Simulation summary

| formula | symmetry | theory | cohesive energy with spin-orbit coupling [eV/atom] |
|---|---|---|---|
| Li3Pt3O8 | R-3m | r²SCAN | 4.26 |